Calculated properties

Crystal, Symmetry, Case, Method, Remark, Result, measured
V3O6(AsO4), "P-4m2, tetragonal", -, r2SCAN+rVV10, has imaginary modes; without LO-TO splitting, ω_max(Γ) 1014 cm-1, -
defect chalcopyrite CoGa2S4, -, -, r2SCAN and PBEsol+U, signs depend on the cell's orientation, piezoelectric charge coefficient d14 0.1 pC/N; piezoelectric charge coefficient d15 2.1 pC/N; piezoelectric charge coefficient d31 1.0 pC/N; piezoelectric charge coefficient d36 -1.2 pC/N, -
CaAgVO4, "Pnma, orthorhombic", hole carriers, r2SCAN+SOC, -, 300 K Seebeck coefficient when doped to 1e+18 carriers per cubic centimeter 693 uV/K; 300 K Seebeck coefficient when doped to 1e+19 carriers per cubic centimeter 495 uV/K; 300 K Seebeck coefficient when doped to 1e+20 carriers per cubic centimeter 302 uV/K; 300 K Seebeck coefficient when doped to 1e+21 carriers per cubic centimeter 137 uV/K, -
YAsTe, "Pnma, orthorhombic", -, HSE06+SOC, -, "σ/τ (undoped, 300 K) 48 ×10¹⁸ per Ω m s; σ/τ (undoped, 600 K) 54 ×10¹⁸ per Ω m s; σ/τ (undoped, 900 K) 63 ×10¹⁸ per Ω m s", -
HgGeS, "P3m1, trigonal", -, r2SCAN+SOC, "The undoped crystal's own electrons and holes change the coefficient by 10 μV/K or more up to 10¹⁸ per cm³ at 600 K and up to 10¹⁹ at 900 K, and the second set's often at heavier doping and lower temperature too. Those values hang on the gap, and on giving electrons and holes the same relaxation time. r2SCAN usually makes a gap too narrow. HSE06 gives these bands a gap of 0.94 eV", "σ/τ (undoped, 600 K) 0.013 ×10¹⁸ per Ω m s; σ/τ (undoped, 900 K) 0.25 ×10¹⁸ per Ω m s", -
InAl4Sb5, Imm2, -, r2SCAN+rVV10, -, mean onsite force constant of the indium atoms 122 N/m; mean onsite force constant of the aluminum atoms 131 N/m; mean onsite force constant of the antimony atoms 144 N/m, -
Er3O2F5, "Pnma, orthorhombic", -, r²SCAN, -, maximum polar-mode LO frequency ω_LO 627 cm-1, -
CoB, "Pnma, orthorhombic", 600 K, r²SCAN, -, frequency at which the normalised accumulated lattice thermal conductivity reaches 50% 150 cm-1; frequency at which the normalised accumulated lattice thermal conductivity reaches 90% 264 cm-1, -
Mg2Cd2Te3Se, "C2, monoclinic", 300 K, r2SCAN+rVV10, -, frequency at which the normalised accumulated lattice thermal conductivity reaches 50% 24 cm-1; frequency at which the normalised accumulated lattice thermal conductivity reaches 90% 59 cm-1, -
FeAu3O6, "C2/m, monoclinic", 600 K, r2SCAN+U, -, "v_median of heat carriers along the axis of smallest κ 1.3 km s⁻¹; median phonon lifetime (heat-carrying modes, minimum-κ direction) 7.4 ps", -
Ba3Sc2O5Se, "P4/mmm, tetragonal", -, r²SCAN, -, Se c-axis RMS displacement at 298 K 0.133 angstrom; r.m.s. amplitude of thermal vibration of Se transverse to the c-axis at T = 298 K 0.091 angstrom, -
Ag2CdSnTe2Se2, Fmm2, holes, r2SCAN+SOC, "The undoped crystal's own electrons and holes change the coefficient by 10 μV/K or more up to 10¹⁹ per cm³ at 300 K, up to 10²⁰ at 600 K and up to 10²⁰ at 900 K, and the second set's often at heavier doping and lower temperature too. Those values, of which some even have their sign reversed, hang on the gap, and on giving electrons and holes the same relaxation time. r2SCAN usually makes a gap too narrow. HSE06 gives these bands a gap of 0.35 eV", maximum S²σ/τ at 300 K for abs(S) ≥ 100 μV/K 9.2 ×10¹⁰ W/(m K² s), -
La2PN, "P2/c, monoclinic", -, r²SCAN, -, mean onsite force constant of the lanthanum atoms 139 N/m; mean onsite force constant of the phosphorus atoms 99 N/m; mean onsite force constant of the nitrogen atoms 94 N/m, -
BaLa2MnSe5, "I4/mcm, tetragonal", -, r2SCAN+rVV10, -, Ba c-axis RMS displacement at 298 K 0.131 angstrom; r.m.s. amplitude of thermal vibration of Ba transverse to the c-axis at T = 298 K 0.117 angstrom; La c-axis RMS displacement at 298 K 0.102 angstrom; r.m.s. amplitude of thermal vibration of La transverse to the c-axis at T = 298 K 0.092 angstrom; Mn c-axis RMS displacement at 298 K 0.086 angstrom; r.m.s. amplitude of thermal vibration of Mn transverse to the c-axis at T = 298 K 0.111 angstrom, -
CuBe2GaS4, "I-42m, tetragonal", 300 K, r²SCAN, -, lattice thermal conductivity κ_L in the a direction 21 W/(m K); lattice thermal conductivity κ_l in the b direction 21 W/(m K); c-axis lattice thermal conductivity 17 W/(m K), -
BaAg2SnSeS3, "P1, triclinic", -, r²SCAN, -, "RI for light linearly polarised in the direction θ = 88° (from z), φ = 47° (from x) 2.388; RI for light linearly polarised in the direction θ = 51° (from z), φ = −44° (from x) 2.554; RI for light linearly polarised in the direction θ = 39° (from z), φ = 139° (from x) 2.637", -
CaY4S7, "Cm, monoclinic", -, r²SCAN, -, Ca RMS displacement per axis at 0 K 0.050 angstrom; Y RMS displacement per axis at 0 K 0.042 angstrom; S RMS displacement per axis at 0 K 0.054 angstrom, -
YOF, "Pnma, orthorhombic", -, r²SCAN, -, ε_∞ 3.15; ε_ion 8.28; refractive index 1.77; optical birefringence 0.134; R (below E_g) 0.078; electronic polarizability α_e 4.10 Å³ per formula unit, YOF (orthorhombic): refractive index 1.76 (at 589 nm)
LiBaSb, "P63/mmc, hexagonal", hole carriers, HSE06+SOC, -, 300 K Seebeck coefficient when doped to 1e+18 carriers per cubic centimeter 388 uV/K; 300 K Seebeck coefficient when doped to 1e+19 carriers per cubic centimeter 204 uV/K; 300 K Seebeck coefficient when doped to 1e+20 carriers per cubic centimeter 68 uV/K, -
Sr2MnAs2, "Cmc21, orthorhombic", -, r2SCAN+rVV10 and HSE06, -, elastic stiffness constant C11 95.9 GPa; elastic stiffness constant C12 31.0 GPa; elastic stiffness constant C13 30.6 GPa; elastic stiffness constant C22 74.1 GPa; elastic stiffness constant C23 33.4 GPa; elastic stiffness constant C33 67.1 GPa, -
Ba3TiMoO8, R3m, -, r²SCAN, has imaginary modes, wavenumber of the most imaginary phonon mode -90 cm-1; phonon cutoff frequency 941 cm-1; maximum longitudinal phonon frequency at the Gamma point 941 cm-1, -
Ba2ZrGeO6, "Fm-3m, cubic", n-type carriers, r2SCAN+SOC, -, 300 K Seebeck coefficient when doped to 1e+18 carriers per cubic centimeter -503 uV/K; 300 K Seebeck coefficient when doped to 1e+19 carriers per cubic centimeter -310 uV/K; 300 K Seebeck coefficient when doped to 1e+20 carriers per cubic centimeter -154 uV/K; 300 K Seebeck coefficient when doped to 1e+21 carriers per cubic centimeter -70 uV/K, -
CaCuO2, P4/mmm, -, r²SCAN, -, mean onsite force constant of the calcium atoms 115 N/m; mean onsite force constant of the copper atoms 240 N/m; mean onsite force constant of the oxygen atoms 149 N/m, -
GeNb2O6, "R3m, rhombohedral", -, r²SCAN, -, Ge c-axis RMS displacement at 298 K 0.076 angstrom; r.m.s. amplitude of thermal vibration of Ge transverse to the c-axis at T = 298 K 0.112 angstrom; Nb c-axis RMS displacement at 298 K 0.069 angstrom; r.m.s. amplitude of thermal vibration of Nb transverse to the c-axis at T = 298 K 0.077 angstrom; O c-axis RMS displacement at 298 K 0.093 angstrom; r.m.s. amplitude of thermal vibration of O transverse to the c-axis at T = 298 K 0.095 angstrom, -
RbLuS2, "R-3m, rhombohedral", -, r2SCAN+rVV10, -, rubidium phonon band centre 87 cm-1; lutetium phonon band centre 104 cm-1; sulfur phonon band centre 231 cm-1, -
TiTaC2, "P4/mmm, tetragonal", 300 K, r²SCAN, -, cubic force at classical thermal amplitudes (% of harmonic) 10; percent 4-phonon contribution to τ⁻¹ of heat-carrying phonons 4; percentage contribution of tunneling to thermal conductivity 0.00, -
Gd3VO7, "C2221, orthorhombic", -, r²SCAN, has imaginary modes; without LO-TO splitting, ω_max(Γ) 786 cm-1, -
HoCoC, "P42/mmc, tetragonal", -, r²SCAN, -, heat of formation -0.41 eV atom⁻¹, -
NaAlGe, "P4/nmm, tetragonal", hole carriers, r2SCAN+SOC, "The undoped crystal's own electrons and holes change the coefficient by 10 μV/K or more up to 10²⁰ per cm³ at 300 K, up to 10²¹ at 600 K and up to 10²¹ at 900 K, and the second set's often at heavier doping and lower temperature too. Those values hang on the overlap, and on giving electrons and holes the same relaxation time. r2SCAN can close a real gap. HSE06 gives these bands no gap", maximum power factor divided by relaxation time at 300 K 15 ×10¹⁰ W/(m K² s); maximum power factor divided by relaxation time at 600 K 35 ×10¹⁰ W/(m K² s); maximum power factor divided by relaxation time at 900 K 49 ×10¹⁰ W/(m K² s), -
ScSb3S6, "P21/m, monoclinic", hole carriers, r2SCAN+SOC, "The undoped crystal's own electrons and holes change the coefficient by 10 μV/K or more up to 10¹⁸ per cm³ at 900 K, and the second set's often at heavier doping and lower temperature too. Those values hang on the gap, and on giving electrons and holes the same relaxation time. r2SCAN usually makes a gap too narrow. HSE06 gives these bands a gap of 1.38 eV", 600 K Seebeck coefficient when doped to 1e+18 carriers per cubic centimeter 596 uV/K; 600 K Seebeck coefficient when doped to 1e+19 carriers per cubic centimeter 398 uV/K; 600 K Seebeck coefficient when doped to 1e+20 carriers per cubic centimeter 204 uV/K; 600 K Seebeck coefficient when doped to 1e+21 carriers per cubic centimeter 30 uV/K, -
CaBi4S7, "Cm, monoclinic", n-type carriers, r2SCAN+SOC, "The undoped crystal's own electrons and holes change the coefficient by 10 μV/K or more up to 10¹⁸ per cm³ at 900 K, and the second set's often at heavier doping and lower temperature too. Those values hang on the gap, and on giving electrons and holes the same relaxation time. r2SCAN usually makes a gap too narrow. HSE06 gives these bands a gap of 1.00 eV", 600 K Seebeck coefficient when doped to 1e+18 carriers per cubic centimeter -481 uV/K; 600 K Seebeck coefficient when doped to 1e+19 carriers per cubic centimeter -286 uV/K; 600 K Seebeck coefficient when doped to 1e+20 carriers per cubic centimeter -106 uV/K, -
MoCr2Si6, C222, holes, r2SCAN+SOC, "The undoped crystal's own electrons and holes change the coefficient by 10 μV/K or more up to 10¹⁹ per cm³ at 600 K and up to 10²⁰ at 900 K, and the second set's often at heavier doping and lower temperature too. Those values hang on the gap, and on giving electrons and holes the same relaxation time. HSE06 gives these bands a gap of 1.10 eV", 600 K Seebeck coefficient when doped to 1e+18 carriers per cubic centimeter 125 uV/K; 600 K Seebeck coefficient when doped to 1e+19 carriers per cubic centimeter 398 uV/K; 600 K Seebeck coefficient when doped to 1e+20 carriers per cubic centimeter 273 uV/K; 600 K Seebeck coefficient when doped to 1e+21 carriers per cubic centimeter 132 uV/K, -